ordered Ga0.25Al0.75N [I-42m] by DFT (LDA) -> volume 10.6 Å³ per atom